| crystal | case | method | remark | −kB d ln k_des/d(1/T) of the gaseous product at 250 °C [eV] | log10[k_des(product) (s⁻¹)] at 250 °C |
|---|---|---|---|---|---|
| amorphous SiO2 with 4.1 OH per nm² | reaction [C4H10O3P]* + Ru(chd)(CO)3 → [C4H10O3P]Ru(chd)(CO)2* + CO (Ru(chd)(CO)3 = tricarbonyl(1,3-cyclohexadiene)ruthenium) at a full inhibitor layer of butylphosphonic acid (bound by BuPO3H2 + OH* → PC4H10O3* + H2O; 3.4 per nm²), 1.45 nm² cell, gas at 10 Pa | transition-state theory on optB88-vdW//r²SCAN+rVV10 | not checked against measurements; one patch of a glass that a learned potential made; the slab has a lower form; with estimated vibrations | 0.28 | 10.8 |